Simulation summary

Formula, Space group, System, Theory, Remark, Result
amorphous indium gallium zinc oxide with an atomic ratio of In:Ga:Zn = 5:1:6, -, "O atom (bonded to 2 In and 2 Zn; 3.93 Å from the defect) at interstitial H (charge +1; as a hydroxyl; nearest metals Zn at 2.5 Å, Zn at 2.5 Å, Zn at 2.5 Å, Zn at 2.6 Å and Zn at 2.8 Å)", LAK on r2SCAN geometries, such values missed their lab check; a learned potential made the glass; includes a lasting rearrangement of the glass, quadrupole coupling C_Q of ¹⁷O 3.92 MHz
atomic Cu adsorbed on Al-terminated θ-CuAl2(001) precovered with 5.5 Cu per nm², -, 1.46 nm² cell, RPBE//rev-vdW-DF2, the same calculation in rev-vdW-DF2 missed its lab check on clean surfaces; the surface itself rearranges; an adsorbed state may be short-lived; the layer has a lower arrangement that the search missed, formation energy (against Cu(s)) -0.29 eV; change in adsorption energy from the clean surface (positive if weaker) -0.62 eV
OH-terminated amorphous HfO₂ (6.7 OH nm⁻²), -, "band of the antisymmetric Si-C stretch of CH3 bonded to Si (mixed with the rock of CH3 bonded to Si; 2 modes per cell) at the reacting site after the step O-H* + SiMe3(NMe2) → O-SiMe3* + HNMe2, 1.2 nm² cell", r2SCAN+rVV10, "one small patch, and a learned potential made the glass; the product may have lower forms", mean length of the stretching bonds 1.873 Å; Cartesian force constant between the bond's two atoms (along the bond) 14.4 eV/Å²; share of the named motion in the band 58 %
the reaction SiH4* + Br* → SiH3* + HBr* on Si-terminated tetragonal MoSi2(112) precovered with 6.5 Br per nm², -, 1.24 nm² cell, harmonic transition-state theory on rev-vdW-DF2, "this method missed its lab check on clean surfaces' barriers; the surface itself rearranges; the layer rearranges into a higher form than its reference, and a lower one may exist; the layer has a lower arrangement that the search missed", "log10 of the backward rate constant in s⁻¹ (300 °C, per site at unit coverages) 2.4"
gallium phosphide (GaP), -, "platinum replacing gallium, charge +1, spin 1, about Cs symmetry, nucleus: P with 4 Ga at 2.36 Å, 5.95 Å from the atom with the most spin, mean of 2 alike", PBEsol on HSE06 geometries, the ground state is unsure; the isotropic part lacks core polarization; in a test radical the isotropic part was over 25% off the all-electron value, isotropic ³¹P hyperfine coupling a 25.6 MHz; axial ³¹P hyperfine coupling b (A∥ = a + 2b) 5.03 MHz
TiN(111) with a full NH adlayer extending the nitrogen sublattice, -, "Si atom (in SiH3; bonded to 3 H, and to N of the surface) of the adsorbed product of the step N-H* + SiH3(NiPr2) → N-SiH3* + HNiPr2, coverage 1.08 per nm²", PBEsol ΔSCF on r2SCAN+rVV10 geometries, "its lab check passed, but had no case like this; an idealized termination; the product may have lower forms; the hole is probably overscreened in this small cell", "core-level Si 2p3/2 binding energy (from the Fermi level, calibrated to one measured line) 100.94 eV"
a-Ga-Zn-O (cation ratio Ga:Zn = 1:1), -, "O atom (bonded to 2 Ga and 1 Zn; 3.80 Å from the defect) at interstitial H (charge -1; as a hydroxyl; nearest metals Zn at 2.4 Å, Zn at 2.4 Å, Zn at 2.5 Å, Zn at 2.6 Å and Ga at 2.7 Å)", HSE06 on r2SCAN geometries, such values missed their lab check; a learned potential made the glass; metals trap two of the electrons; includes a lasting rearrangement of the glass, quadrupole coupling C_Q of ¹⁷O 5.21 MHz
InSb (F-43m) with Be on 6.25% of the In sites (9.0×10²⁰ cm⁻³), -, "periodic array of neutral dopants, at the undoped r2SCAN+rVV10 lattice, no spin-orbit coupling", HSE06 on r2SCAN geometries, this method missed its lab check, calculated change in the band gap on doping (between the host-like band edges) 0.026 eV
the reaction COH* → CO* + H* on Al-terminated NiAl(100), -, -, RPBE//rev-vdW-DF2, "only an estimate, as no saddle converged", activation barrier from the adsorbed reactant 1.04 eV
amorphous indium gallium zinc oxide with an atomic ratio of In:Ga:Zn = 3:1:1, -, "O atom (bonded to 2 In and 2 Zn at 1.91 to 2.24 Å), defect-free, quenched sample 8", r2SCAN, such values missed their lab check; a learned potential made the glass, quadrupole coupling C_Q of ¹⁷O 2.36 MHz; field-gradient asymmetry η 0.27
AlN(0001) with 3/4 ML of F (1 ML = one per top-layer Al atom), -, "surface Al atom (bonded to F and 3 N; 1.8 Å below the adsorbate-free surface's top heavy atom; Al-F 1.66 Å, Al-N 1.87 to 1.90 Å; one of 2 alike) beside intact adsorbed AlCl3, coverage 1.00 per nm²", HSE06 ΔSCF on r2SCAN+rVV10 geometries, "its lab check passed, but had no case like this; the slab has an unscreened polarization field; partly dissociated, with a bond stretched by over 18%; the slab's own field lowers the top's lines by roughly 0.55 eV against the substrate's; its calibration, in a metal, may not carry over; at best metastable, as a reacted form is lower; a bond of the surface opens", "core-level Al 2p3/2 binding energy (from the vacuum level of the adsorbate-free surface, calibrated to one measured line) 79.58 eV"
cubic ordered Mg₀.₂₅Zn₀.₇₅Se, P4̄3m, "tungsten replacing zinc, an ordered alloy", r2SCAN with HSE06 band edges, such peaks were too low in GaN, emission peak if radiative (hole capture at charge +1) 0.92 eV
HfSi2, Cmcm, "free-standing 0.47 nm thick (110) film, 8 atomic layers, both faces Si-terminated and cut 0.38 Å above the next Si layer", r2SCAN, this method missed its lab check on elements' work functions, work function 4.93 eV
β-ZrF4(100) with one added ZrF4 unit, -, "reaction Zr* + 4 F* + THF(g) → ZrF4(THF)(g) at the added Zr atom (originally bonded to 6 F), 1.54 nm² cell", rev-vdW-DF2//r2SCAN+rVV10, not checked against measurements, overall reaction energy per atom removed 0.45 eV
O vacancy with added 2 H near the interface of Hf0.5Zr0.5O2/SiO2 on Si(001), -, "0.1 Å into the amorphous Hf0.5Zr0.5O2 from interface 2, the first interface of SiO2 with Hf0.5Zr0.5O2", r2SCAN, one site in one model; one charge is only metastable; includes a wider rearrangement of the stack; its depth differs with its charge; the same calculation in HSE06 missed its lab check, transition level above valence band of Si (+2/+1) 1.56 eV; transition level above valence band of Si (+1/0) -1.57 eV
amorphous indium gallium zinc oxide with an atomic ratio of In:Ga:Zn = 4:1:1, -, "O atom (bonded to 2 In, 1 Ga and 1 Zn; 3.93 Å from the defect) at interstitial H (charge +1; as a hydroxyl; nearest metals In at 2.5 Å, Zn at 2.5 Å, In at 2.6 Å, In at 2.8 Å and In at 3.0 Å)", r2SCAN, such values missed their lab check; a learned potential made the glass, quadrupole coupling C_Q of ¹⁷O 2.36 MHz; field-gradient asymmetry η 0.62
decomposition of surface-bound CH₃CH(CH₃)OH to surface-bound CH₃C(CH₃)OH and H on Mo(110) with 10.7 coadsorbed O atoms per nm², -, 1.12 nm² cell, harmonic transition-state theory on optB88-vdW//rev-vdW-DF2, "the same calculation in rev-vdW-DF2 missed its lab check on clean surfaces' barriers; the layer has a lower arrangement that the search missed; may be too fast, as any rise to the separated fragments isn't counted", log10 of the forward rate constant in s⁻¹ (200 °C) -2.0; log10 of the forward rate constant in s⁻¹ (300 °C) 0.5; log10 of the forward rate constant in s⁻¹ (400 °C) 2.2
HfZrO4, Pc, "La on Hf's site next to Ta on Hf's site, an ordered alloy, in its lowest form at each charge", DD-r2SCAN, not checked against measurements, lowest principal value of the elastic dipole (positive if it expands the crystal) (charge 0) 11.3 eV; middle principal value of the elastic dipole (positive if it expands the crystal) (charge 0) 15.0 eV; highest principal value of the elastic dipole (positive if it expands the crystal) (charge 0) 19.5 eV
gallium nitride (GaN), -, "complex of boron replacing gallium and zinc replacing gallium, charge 0, spin 1/2, about C1 symmetry, nucleus: Ga with 4 N at 1.92 to 1.94 Å, 1.94 Å from the atom with the most spin", DD-PBE0 on HSE06 geometries, the isotropic part lacks core polarization, isotropic ⁶⁹Ga hyperfine coupling a -91.6 MHz; axial ⁶⁹Ga hyperfine coupling b (A∥ = a + 2b) 3.17 MHz
monoclinic P21/c HfO₂ co-doped with Mg (6.25%) and Ta (12.5%) on the cation sublattice, -, "stress-free, one quasi-random Hf26Ta4Mg2O64 cell", PBEsol, not checked against measurements, energy relative to the polar Pca21 phase -72.0 meV per formula unit
a-In-Ga-O (cation ratio In:Ga = 2:1), -, "In atom (with a share of the trapped electrons; neighbours O at 2.13, 2.17, 2.24 and 2.40 Å; nearest metal Ga at 2.99 Å; 4.08 Å from the defect) at interstitial H (charge -1; as a hydroxyl; nearest metals In at 2.4 Å, In at 2.5 Å, In at 2.5 Å, In at 2.9 Å and Ga at 3.2 Å)", r2SCAN, "not checked against measurements; a learned potential made the glass; it may ionize in a larger cell; metals trap two of the electrons, and in HSE06 such forms are almost never as stable as charge +1; includes a lasting rearrangement of the glass; without the cell's charged background, about 0.2 eV higher per unit of positive charge; with the core hole its sign may differ", initial-state In 1s binding-energy shift (relative to its element's mean in the defect-free film) 0.00 eV; initial-state In 1s binding-energy shift (relative to the same atom without the defect) 0.13 eV
alpha-alumina, R3̄c, "complex of fluorine replacing oxygen and zirconium replacing aluminum, charge -1, spin 1/2, about C1 symmetry, nucleus: Al with 5 O at 1.81 to 2.06 Å, 2.67 Å from the atom with the most spin", PBEsol on HSE06 geometries, the isotropic part lacks core polarization, isotropic ²⁷Al hyperfine coupling a 142 MHz; axial ²⁷Al hyperfine coupling b (A∥ = a + 2b) 9.61 MHz
"diffusion of F along the Ir(111)–TaN(0001) coincidence boundary, with Ta-terminated WC-type TaN", -, "matched at 16:13 surface cells, rotated by 13.9°, TaN strained by 2.7% and 2.7%", r2SCAN, "this method missed its lab check; an idealized interface; metastable, as the host can rebuild around the defect", "activation energy in the easiest direction minus the bulk's 0.82 eV; activation energy in the easiest direction minus the bulk's, plus the segregation energy -3.43 eV"
a-Ga-Zn-O (cation ratio Ga:Zn = 2:1), -, "Ga atom (bonded to 4 O; 3.90 Å from the defect) at an O vacancy holding two H (charge +2; as one H on metal and a hydroxyl; the missing O was bonded to 2 Ga and 2 Zn; nearest metals Ga at 1.9 Å, Zn at 1.9 Å, Ga at 2.4 Å, Zn at 2.5 Å and Zn at 3.3 Å)", r2SCAN, "not checked against measurements; a learned potential made the glass; without the cell's charged background, about 0.2 eV higher per unit of positive charge; with the core hole its sign may differ", initial-state Ga 1s binding-energy shift (relative to its element's mean in the defect-free film) 0.77 eV; initial-state Ga 1s binding-energy shift (relative to the same atom without the defect) 0.00 eV